Relaxed structures from a DFT study of an As vacancy near the interface of Al2O3 on Ga-terminated GaAs(001)

They can include metastable forms and reference structures, such as a clean host or a free molecule. Learned potentials proposed many of the starting structures, and made any amorphous part.

A periodic cell (Al56As47Ga56H2O95, charge -2, net moment 1 μB), relaxed in r2SCAN:
256
Lattice="11.3358 0 0 0 11.3358 0 -0.0466 0.1965 31.2178" pbc="T T T"
O 1.728 4.081 0.243
Ga 8.659 8.696 0.159
Ga 2.572 8.819 0.23
Ga 8.158 2.743 0.267
Ga 5.789 5.499 0.329
Ga 0.126 11.249 0.315
Ga 5.261 0.467 0.49
Ga 2.853 2.899 0.987
As 9.811 4.286 1.38
As 1.258 7.148 1.469
As 7.061 7.258 1.485
As 4.098 10.048 1.701
As 9.889 10.049 1.738
As 1.329 1.324 1.914
As 6.958 1.451 1.873
As 4.362 4.434 1.956
Ga 8.452 5.725 2.928
Ga 11.206 2.948 3.003
Ga 2.684 5.831 3.048
Ga 5.6 8.592 3.01
Ga 11.288 8.518 3.06
Ga 8.436 0.028 3.203
Ga 5.688 2.951 3.341
Ga 2.773 11.331 3.302
As 1.316 4.331 4.447
As 9.842 7.105 4.447
As 9.831 1.542 4.509
As 4.154 7.212 4.464
As 6.988 9.939 4.531
As 4.189 1.489 4.616
As 7.125 4.415 4.573
As 1.313 9.905 4.587
Ga 11.238 0.07 5.93
Ga 11.253 5.718 5.921
Ga 5.578 5.783 5.912
Ga 8.43 8.513 5.924
Ga 5.607 0.051 5.999
Ga 2.715 2.922 5.953
Ga 8.457 2.925 5.993
Ga 2.773 8.553 5.993
As 4.172 4.34 7.321
As 9.832 9.966 7.327
As 1.311 1.475 7.356
As 7.027 1.489 7.37
As 9.869 4.318 7.388
As 1.337 7.125 7.355
As 6.995 7.149 7.366
As 4.174 9.981 7.392
Ga 5.567 2.901 8.772
Ga 11.231 2.863 8.823
Ga 2.764 5.729 8.783
Ga 8.409 5.714 8.796
Ga 5.608 8.582 8.82
Ga 11.259 8.56 8.784
Ga 2.727 11.389 8.802
Ga 8.44 11.384 8.789
As 9.826 1.438 10.24
As 4.159 1.468 10.172
As 1.346 4.296 10.16
As 6.997 4.282 10.196
As 9.829 7.144 10.18
As 4.162 7.164 10.196
As 1.314 9.973 10.226
As 7.035 9.994 10.205
Ga 5.642 0.119 11.631
Ga 2.713 2.855 11.591
Ga 5.596 5.743 11.597
Ga 11.26 5.709 11.578
Ga 8.313 2.78 11.686
Ga 2.754 8.572 11.672
Ga 8.496 8.618 11.661
Ga 11.195 11.322 11.731
As 9.867 4.232 12.931
As 4.121 4.31 12.931
As 1.306 7.104 13.034
As 6.999 7.187 12.978
As 4.244 9.995 13.008
As 1.331 1.474 13.056
As 7.024 1.344 13.188
As 9.722 10.046 13.201
Ga 8.483 5.721 14.245
Ga 2.88 0.124 14.427
Ga 5.516 2.905 14.356
Ga 2.713 5.622 14.435
Ga 11.15 2.822 14.513
Ga 5.639 8.598 14.524
Ga 11.269 8.615 14.469
As 7.024 4.372 15.588
As 9.713 1.216 15.667
As 9.864 7.022 15.794
As 4.086 7.068 15.774
As 1.571 9.961 15.792
As 1.29 4.252 15.923
As 4.092 1.67 15.953
Ga 6.91 9.784 16.273
Ga 8.323 2.793 16.857
Ga 0.153 0.224 16.971
Ga 5.688 5.763 17.048
Ga 5.837 0.442 17.194
Ga 0.168 5.966 17.3
Ga 8.304 8.071 17.397
Ga 2.767 8.392 17.424
Ga 2.358 2.715 17.579
O 6.944 1.855 17.908
O 1.001 7.633 17.875
O 6.696 7.124 17.954
H 5.03 4.744 18.079
O 1.261 1.268 18.199
O 8.745 3.672 18.435
O 11.15 10.413 18.436
O 4.314 8.424 18.591
O 4.748 11.237 18.661
Al 11.258 8.706 18.814
O 11.277 5.088 18.925
O 9.589 7.921 18.883
O 2.815 3.881 18.995
O 2.236 10.025 19.312
Al 7.561 2.483 19.477
Al 5.858 7.649 19.511
Al 1.097 11.337 19.549
Al 10.042 3.89 19.668
Al 3.916 9.769 19.718
Al 4.411 4.035 20.036
Al 5.252 0.762 20.058
O 6.411 3.812 20.096
Al 1.404 4.751 20.096
O 4.976 6.108 20.221
O 6.956 0.738 20.304
O 1.908 6.591 20.279
O 9.117 2.357 20.359
O 0.338 3.182 20.365
O 7.394 6.948 20.398
O 6.121 9.301 20.445
Al 8.955 7.689 20.556
O 0.055 8.618 20.614
O 4.395 2.215 20.652
Al 7.247 5.245 20.798
O 10.912 11.326 20.78
O 9.071 4.948 20.858
O 1.871 0.925 21.025
Al 3.501 6.71 21.006
O 3.832 8.463 21.126
O 8.791 9.376 21.09
Al 7.375 10.497 21.175
O 4.319 11.002 21.169
O 3.144 4.662 21.255
Al 9.745 1.157 21.361
Al 0.619 7.084 21.412
Al 10.452 9.822 21.567
Al 0.914 2.237 21.686
O 0.355 5.301 21.675
Al 3.437 1.162 21.766
O 9.933 7.154 22.057
O 8.591 0.251 22.233
Al 5.035 9.316 22.168
Al 10.025 5.282 22.384
O 6.777 5.242 22.525
O 10.781 1.861 22.642
O 2.145 2.812 22.84
O 6.496 10.346 22.831
O 3.559 6.57 22.896
Al 2.981 4.517 23.012
O 1.078 7.698 23.031
O 6.033 7.901 23.019
O 6.692 2.14 23.25
O 9.041 3.883 23.322
Al 5.4 6.215 23.3
O 10.766 9.713 23.319
O 3.994 0.887 23.434
Al 7.25 3.826 23.493
O 4.633 4.39 23.61
O 3.735 9.44 23.574
Al 7.665 0.368 23.738
Al 10.672 7.642 23.811
Al 2.682 7.943 23.771
Al 9.853 2.482 24.008
O 10.65 5.848 24.034
Al 7.126 8.901 24.057
Al 5.342 1.66 24.248
O 1.502 0.725 24.28
Al 3.087 10.925 24.431
Al 0.388 10.706 24.458
Al 1.549 2.615 24.605
O 2.039 4.492 24.567
O 8.241 10.219 24.58
O 8.782 7.834 24.675
O 8.765 1.419 24.84
O 11.167 3.108 24.978
O 1.77 9.729 25.01
O 6.822 4.231 25.148
O 5.303 6.307 25.062
O 6.417 0.529 25.196
Al 5.007 4.48 25.386
Al 10.888 4.83 25.401
O 4.687 2.671 25.511
O 2.355 7.22 25.468
Al 9.487 9.404 25.487
O 11.03 8.191 25.567
O 6.109 8.98 25.608
O 10.615 10.801 25.815
O 3.985 11.416 25.925
Al 2.26 5.5 26.018
Al 1.347 8.494 26.21
O 9.401 5.143 26.333
Al 5.859 7.356 26.322
Al 7.793 1.172 26.405
O 2.039 2.334 26.372
Al 5.645 10.549 26.351
Al 8.971 7.121 26.484
Al 3.71 1.749 26.591
O 3.769 4.891 26.647
Al 7.608 4.589 26.701
O 0.638 5.264 26.746
O 7.346 6.526 26.803
O 7.927 2.801 27.04
O 8.884 8.934 27.088
Al 10.541 11.102 27.543
O 6.68 0.176 27.602
O 4.627 7.252 27.581
O 2.09 9.035 27.745
O 9.077 0.699 27.796
Al 0.868 2.316 27.76
O 6.065 4.546 27.798
O 4.829 9.857 27.833
O 0.704 0.572 28.01
O 10.68 3.176 27.988
O 9.947 6.935 27.987
Al 10.409 5.195 28.093
O 4.354 1.698 28.21
Al 4.524 5.555 28.259
Al 9.019 2.669 28.428
Al 3.749 8.556 28.377
O 11.009 9.718 28.508
O 8.642 4.529 28.758
Al 9.657 8.564 28.757
Al 4.837 11.332 28.758
Al 1.425 10.367 28.91
O 1.865 2.852 29.111
O 3.053 5.388 29.125
Al 7.695 11.466 29.208
Al 6.963 4.872 29.291
O 3.025 11.306 29.278
Al 3.139 1.732 29.527
O 0.11 5.363 29.575
O 5.698 6.05 29.732
O 8.421 9.849 29.704
Al 1.722 4.587 29.79
O 8.286 1.855 29.871
O 3.513 8.489 30.055
O 6.01 11.459 30.075
H 10.771 0.948 30.392
O 9.782 7.731 30.46
O 1.178 10.147 30.694
O 6.893 4.216 30.917
O 3.938 1.973 31.052
Ga 10.856 6.263 31.14

A periodic cell (Al56As47Ga56H2O95, charge -4, net moment 1 μB), relaxed in r2SCAN:
256
Lattice="11.3358 0 0 0 11.3358 0 -0.0466 0.1965 31.2178" pbc="T T T"
Ga 8.626 8.73 0.124
O 1.746 4.071 0.229
Ga 8.178 2.748 0.289
Ga 2.552 8.799 0.251
Ga 0.124 11.237 0.34
Ga 5.807 5.492 0.358
Ga 5.249 0.47 0.505
Ga 2.849 2.898 1.009
As 9.85 4.263 1.387
As 1.256 7.109 1.482
As 7.077 7.257 1.496
As 4.098 10.035 1.706
As 9.883 10.027 1.747
As 1.348 1.297 1.933
As 6.963 1.434 1.878
As 4.371 4.419 1.98
Ga 8.471 5.692 2.919
Ga 11.185 2.885 3.026
Ga 5.593 8.563 3.02
Ga 2.707 5.837 3.079
Ga 11.305 8.497 3.063
Ga 8.443 11.347 3.222
Ga 2.787 11.308 3.319
Ga 5.698 2.931 3.357
As 1.322 4.299 4.449
As 9.851 7.083 4.454
As 4.178 7.191 4.516
As 6.989 9.916 4.542
As 4.198 1.47 4.638
As 9.838 1.492 4.566
As 7.139 4.394 4.592
As 1.322 9.883 4.609
Ga 11.265 5.689 5.926
Ga 5.601 5.758 5.947
Ga 8.438 8.489 5.938
Ga 2.714 2.907 5.971
Ga 8.458 2.895 6.018
Ga 2.779 8.529 6.02
Ga 5.616 11.365 6.019
Ga 11.244 11.362 5.973
As 4.181 4.314 7.345
As 1.318 1.449 7.383
As 7.03 1.464 7.402
As 9.876 4.293 7.402
As 1.339 7.098 7.375
As 7.014 7.128 7.397
As 9.84 9.927 7.365
As 4.181 9.961 7.417
Ga 11.231 2.837 8.845
Ga 5.566 2.874 8.802
Ga 2.771 5.706 8.802
Ga 8.428 5.689 8.821
Ga 11.264 8.52 8.819
Ga 5.626 8.571 8.845
Ga 2.736 11.367 8.831
Ga 8.446 11.357 8.818
As 4.169 1.436 10.207
As 1.349 4.27 10.178
As 7.004 4.262 10.215
As 9.836 7.111 10.215
As 4.17 7.151 10.209
As 7.049 9.972 10.246
As 9.827 1.415 10.271
As 1.318 9.951 10.252
Ga 2.715 2.831 11.606
Ga 5.604 5.734 11.609
Ga 11.272 5.682 11.6
Ga 5.665 0.111 11.675
Ga 8.296 2.752 11.716
Ga 2.768 8.553 11.694
Ga 8.532 8.6 11.697
Ga 11.185 11.281 11.766
As 9.863 4.212 12.946
As 4.12 4.3 12.926
As 7.009 7.174 12.999
As 4.258 9.976 13.04
As 1.33 1.452 13.075
As 1.318 7.082 13.051
As 7.042 1.318 13.248
As 9.704 10.042 13.254
Ga 5.511 2.889 14.315
Ga 8.49 5.705 14.266
Ga 2.89 0.115 14.448
Ga 2.711 5.59 14.417
Ga 11.266 8.595 14.433
Ga 11.147 2.809 14.524
Ga 5.671 8.592 14.56
As 7.016 4.344 15.587
As 9.71 1.206 15.688
As 4.11 7.013 15.761
As 9.852 7.024 15.806
As 1.573 9.937 15.792
As 1.282 4.248 15.931
As 4.093 1.677 15.964
Ga 6.915 9.794 16.334
Ga 8.312 2.78 16.86
Ga 0.161 0.209 16.965
Ga 5.703 5.727 17.063
Ga 5.821 0.439 17.164
Ga 0.149 5.961 17.275
Ga 8.303 8.087 17.384
Ga 2.788 8.329 17.357
Ga 2.358 2.715 17.554
O 6.915 1.865 17.925
O 1.017 7.619 17.87
O 6.697 7.09 17.962
H 5.03 4.711 18.111
O 1.255 1.272 18.2
O 8.727 3.679 18.438
O 11.142 10.416 18.44
O 4.299 8.42 18.582
O 4.724 11.217 18.649
Al 11.285 8.707 18.801
O 11.265 5.092 18.918
O 9.612 7.921 18.878
O 2.795 3.881 18.999
O 2.204 10.042 19.364
Al 7.551 2.499 19.476
Al 5.866 7.659 19.497
Al 1.083 11.358 19.548
Al 10.028 3.903 19.662
Al 3.885 9.769 19.695
Al 5.256 0.749 20.024
Al 4.41 4.026 20.011
O 6.408 3.822 20.114
Al 1.393 4.753 20.068
O 5.003 6.134 20.227
O 6.954 0.736 20.303
O 1.917 6.586 20.274
O 9.104 2.371 20.365
O 0.323 3.191 20.366
O 7.407 6.972 20.401
O 6.127 9.303 20.445
Al 8.968 7.705 20.538
O 4.398 2.205 20.619
O 0.065 8.622 20.608
Al 7.232 5.271 20.794
O 10.91 11.346 20.778
O 9.062 4.962 20.856
O 1.868 0.947 21.035
Al 3.513 6.71 20.996
O 3.824 8.468 21.12
O 8.801 9.393 21.078
Al 7.378 10.503 21.167
O 4.325 11 21.16
O 3.181 4.673 21.253
Al 9.741 1.172 21.359
Al 0.63 7.092 21.402
Al 10.463 9.832 21.547
Al 3.45 1.155 21.737
Al 0.912 2.259 21.689
O 0.354 5.313 21.667
O 9.935 7.171 22.049
Al 5.032 9.332 22.143
O 8.586 0.267 22.229
Al 10.022 5.302 22.372
O 6.776 5.268 22.528
O 10.777 1.873 22.641
O 2.128 2.853 22.842
O 6.493 10.359 22.824
O 3.558 6.582 22.894
Al 2.988 4.538 23.008
O 1.082 7.713 23.021
O 6.023 7.92 23.019
O 6.686 2.169 23.245
O 9.038 3.905 23.318
Al 5.398 6.233 23.301
O 10.77 9.733 23.302
O 3.99 0.915 23.418
Al 7.247 3.853 23.494
O 4.636 4.406 23.619
O 3.73 9.462 23.561
Al 7.656 0.388 23.728
Al 10.672 7.663 23.792
Al 2.684 7.961 23.758
Al 9.849 2.502 24.001
O 10.651 5.87 24.02
Al 7.114 8.927 24.05
Al 5.335 1.688 24.241
O 1.502 0.75 24.268
Al 0.387 10.73 24.442
Al 3.084 10.949 24.418
Al 1.547 2.645 24.598
O 2.044 4.521 24.565
O 8.235 10.24 24.57
O 8.78 7.854 24.656
O 8.758 1.44 24.826
O 11.165 3.132 24.965
O 1.768 9.756 25.003
O 6.822 4.261 25.149
O 5.296 6.332 25.063
O 6.408 0.55 25.179
Al 5.01 4.502 25.395
Al 10.885 4.853 25.385
O 4.686 2.69 25.515
O 2.356 7.248 25.461
O 11.03 8.22 25.545
Al 9.486 9.426 25.468
O 6.101 9.007 25.607
O 10.61 10.827 25.794
O 3.98 11.44 25.912
Al 2.259 5.527 26.016
Al 1.341 8.52 26.201
O 9.395 5.165 26.308
Al 5.856 7.381 26.322
Al 7.791 1.192 26.393
O 2.034 2.357 26.36
Al 5.641 10.579 26.353
Al 8.966 7.14 26.461
Al 3.702 1.768 26.589
O 3.767 4.916 26.646
Al 7.609 4.613 26.711
O 0.634 5.289 26.725
O 7.343 6.551 26.793
O 7.911 2.821 27.023
O 8.869 8.955 27.06
Al 10.539 11.139 27.523
O 6.687 0.199 27.58
O 4.631 7.277 27.586
O 2.082 9.053 27.738
O 9.084 0.743 27.762
Al 0.861 2.341 27.751
O 6.054 4.571 27.792
O 4.812 9.885 27.828
O 9.958 6.963 27.946
O 0.701 0.597 27.998
O 10.669 3.195 27.959
Al 10.409 5.221 28.07
O 4.334 1.704 28.21
Al 4.516 5.579 28.269
Al 9.011 2.684 28.408
Al 3.737 8.573 28.377
O 11 9.744 28.472
O 8.621 4.556 28.714
Al 9.636 8.599 28.724
Al 4.79 11.34 28.78
Al 1.405 10.376 28.917
O 1.86 2.879 29.093
O 3.024 5.431 29.1
Al 7.667 11.508 29.203
Al 6.951 4.875 29.297
O 2.993 11.328 29.285
Al 3.12 1.757 29.536
O 0.103 5.365 29.54
O 5.674 6.037 29.749
O 8.404 9.914 29.67
O 8.271 1.878 29.85
Al 1.71 4.613 29.786
O 3.502 8.525 30.052
O 5.986 11.481 30.066
H 10.78 0.943 30.41
O 9.725 7.79 30.387
O 1.159 10.128 30.691
O 6.905 4.213 30.916
O 3.935 1.985 31.051
Ga 10.788 6.302 31.096

A periodic cell (Al56As47Ga56H2O95, net moment 1 μB), relaxed in r2SCAN:
256
Lattice="11.3358 0 0 0 11.3358 0 -0.0466 0.1965 31.2178" pbc="T T T"
Ga 8.653 8.706 0.17
Ga 8.163 2.743 0.278
O 1.723 4.088 0.254
Ga 5.791 5.503 0.343
Ga 2.571 8.839 0.252
Ga 0.118 11.27 0.326
Ga 5.263 0.482 0.489
Ga 2.856 2.909 0.987
As 9.8 4.307 1.4
As 1.247 7.172 1.487
As 7.043 7.282 1.494
As 4.088 10.081 1.718
As 9.869 10.08 1.748
As 1.319 1.352 1.924
As 6.943 1.476 1.888
As 4.347 4.457 1.966
Ga 8.436 5.758 2.933
Ga 11.201 2.983 3.009
Ga 5.585 8.624 3.017
Ga 2.671 5.861 3.056
Ga 11.269 8.554 3.064
Ga 8.42 0.061 3.217
Ga 2.758 0.03 3.312
Ga 5.674 2.984 3.347
As 9.811 1.592 4.521
As 1.294 4.376 4.467
As 9.815 7.151 4.459
As 4.13 7.256 4.477
As 6.957 9.985 4.549
As 4.165 1.536 4.628
As 7.1 4.461 4.582
As 1.287 9.95 4.597
Ga 11.215 0.125 5.928
Ga 5.553 5.833 5.912
Ga 11.228 5.776 5.926
Ga 8.401 8.564 5.925
Ga 5.572 0.103 6.008
Ga 2.694 2.972 5.958
Ga 8.436 2.986 5.995
Ga 2.744 8.603 5.996
As 4.14 4.404 7.332
As 9.8 10.029 7.33
As 1.278 1.536 7.371
As 6.996 1.552 7.373
As 9.83 4.395 7.407
As 1.3 7.192 7.373
As 6.954 7.216 7.377
As 4.119 10.048 7.414
Ga 2.668 0.118 8.827
Ga 8.406 0.114 8.77
Ga 11.203 2.94 8.811
Ga 5.541 2.972 8.759
Ga 2.731 5.797 8.78
Ga 8.378 5.81 8.803
Ga 5.554 8.647 8.813
Ga 11.221 8.639 8.783
As 4.123 1.549 10.172
As 9.787 1.508 10.235
As 1.296 4.38 10.164
As 6.96 4.374 10.195
As 4.102 7.252 10.213
As 9.783 7.262 10.212
As 6.995 10.066 10.197
As 1.223 10.056 10.284
Ga 5.566 0.15 11.581
Ga 2.664 2.937 11.564
Ga 8.337 2.916 11.624
Ga 5.561 5.847 11.578
Ga 11.215 5.806 11.564
Ga 2.673 8.638 11.685
Ga 8.404 8.704 11.679
Ga 11.112 0.11 11.78
As 9.843 4.333 12.938
As 4.056 4.432 12.877
As 6.985 7.255 13.008
As 4.184 10.079 13.003
As 1.305 1.552 13.069
As 6.89 1.559 13.074
As 1.187 7.211 13.082
As 9.603 10.134 13.319
Ga 5.363 3.028 14.319
Ga 8.476 5.802 14.276
Ga 2.853 0.203 14.429
Ga 2.671 5.726 14.37
Ga 11.227 3 14.463
Ga 5.649 8.741 14.49
Ga 11.168 8.686 14.571
Ga 7.987 0.224 14.891
As 6.915 4.458 15.528
As 4.125 7.15 15.667
As 1.555 9.996 15.786
As 4.132 1.682 15.949
As 9.812 1.659 15.938
As 1.395 4.287 15.931
As 9.758 7.041 15.932
Ga 6.216 0.564 16.789
Ga 0.106 0.159 16.977
Ga 8.252 3.231 17.045
Ga 5.553 5.779 17.019
Ga 0.228 5.97 17.234
Ga 2.814 8.315 17.295
Ga 2.352 2.647 17.567
O 7.079 2.039 17.948
O 6.67 7.052 17.913
O 1.112 7.586 17.875
Ga 8.522 6.592 18.032
H 4.873 4.817 18.094
O 5.284 11.028 18.087
O 1.25 1.188 18.181
O 8.761 4.59 18.306
O 11.022 10.359 18.405
O 4.161 8.335 18.702
O -0.024 5.049 18.854
Al 0.098 8.689 18.877
O 9.834 7.622 19.011
O 2.746 3.721 19.092
O 1.893 9.833 19.421
Al 5.96 7.686 19.491
Al 0.957 11.347 19.555
Al 5.231 0.276 19.661
Al 7.271 2.236 19.689
Al 9.95 4.046 19.663
O 9.014 2.383 20.049
Al 4.368 3.618 20.024
Al 1.298 4.676 20.029
Al 3.424 9.29 19.975
O 6.289 3.709 20.152
O 7.629 6.894 20.17
O 6.847 0.569 20.274
O 4.419 1.83 20.302
O 0.242 3.128 20.345
O 5.3 6.243 20.39
O 2.038 6.4 20.357
O 6.182 9.17 20.541
Al 9.126 7.659 20.655
O 0.061 8.549 20.708
O 10.843 11.36 20.721
Al 7.044 5.301 20.793
O 4.162 10.727 20.809
O 8.991 4.89 20.94
O 1.845 0.891 20.997
Al 3.667 6.421 21.081
O 8.852 9.355 21.097
Al 9.693 1.261 21.229
Al 7.405 10.418 21.223
O 3.543 4.527 21.316
O 3.765 8.228 21.315
Al 0.72 7.01 21.448
Al 3.504 0.899 21.54
O 0.281 5.272 21.594
Al 10.489 9.857 21.594
Al 0.909 2.229 21.689
O 8.551 0.323 22.137
O 9.902 7.108 22.188
Al 5.133 9.107 22.212
Al 9.978 5.238 22.432
O 10.718 1.887 22.563
O 6.799 5.225 22.554
O 2.093 2.877 22.82
O 6.499 10.278 22.823
O 3.6 6.399 22.979
Al 3.116 4.43 23.077
O 1.125 7.621 23.059
O 6.102 7.798 23.087
O 4.05 0.775 23.231
O 6.692 2.105 23.233
O 10.847 9.768 23.305
O 9.023 3.852 23.365
Al 5.452 6.113 23.414
Al 7.229 3.793 23.53
O 3.792 9.357 23.561
Al 7.698 0.338 23.724
O 4.752 4.299 23.708
Al 2.739 7.844 23.782
Al 10.716 7.549 23.852
Al 9.86 2.452 24.006
O 10.717 5.763 24.053
Al 7.2 8.818 24.119
O 1.559 0.721 24.226
Al 5.33 1.575 24.205
Al 3.125 10.871 24.362
O 8.321 10.165 24.497
Al 0.441 10.713 24.478
Al 1.574 2.612 24.606
O 2.134 4.437 24.612
O 8.809 7.783 24.725
O 8.787 1.371 24.83
O 11.185 3.064 24.969
O 1.821 9.72 25.001
O 6.452 0.471 25.161
O 6.87 4.201 25.198
O 5.322 6.255 25.154
Al 10.904 4.772 25.444
O 4.696 2.584 25.492
Al 5.065 4.4 25.505
O 2.391 7.186 25.489
Al 9.544 9.384 25.492
O 11.079 8.185 25.55
O 6.164 8.943 25.638
O 10.659 10.79 25.83
O 4.028 11.392 25.826
Al 2.294 5.46 26.057
Al 1.394 8.487 26.206
Al 5.671 10.525 26.348
Al 7.81 1.148 26.405
O 2.039 2.28 26.371
O 9.426 5.135 26.358
Al 5.883 7.332 26.386
Al 8.98 7.11 26.526
Al 3.704 1.686 26.575
O 3.782 4.826 26.709
Al 7.653 4.566 26.752
O 0.667 5.219 26.765
O 7.369 6.51 26.87
O 7.95 2.77 27.045
O 8.922 8.935 27.09
O 4.627 7.241 27.613
Al 10.56 11.09 27.562
O 6.705 11.484 27.584
O 9.095 0.684 27.808
Al 0.88 2.307 27.772
O 6.062 4.519 27.8
O 2.094 9.03 27.754
O 4.81 9.856 27.812
O 0.716 0.565 28.037
O 10.688 3.165 28
O 9.971 6.932 28.009
Al 10.413 5.184 28.118
O 4.35 1.648 28.191
Al 4.512 5.544 28.295
Al 9.034 2.636 28.438
Al 3.744 8.546 28.394
O 11.022 9.712 28.535
O 8.628 4.513 28.741
Al 9.672 8.562 28.781
Al 4.819 11.299 28.782
Al 1.428 10.359 28.938
O 1.884 2.863 29.109
O 3.024 5.435 29.141
Al 7.699 11.454 29.209
Al 6.954 4.853 29.3
O 3.025 11.297 29.31
Al 3.146 1.73 29.524
O 0.095 5.352 29.602
O 5.686 6.025 29.742
O 8.423 9.84 29.708
Al 1.715 4.594 29.801
O 8.286 1.846 29.884
O 3.52 8.527 30.074
O 6.011 11.449 30.076
H 10.771 0.968 30.399
O 9.78 7.734 30.483
O 1.17 10.158 30.723
O 6.904 4.224 30.934
O 3.948 1.992 31.046
Ga 10.853 6.269 31.161
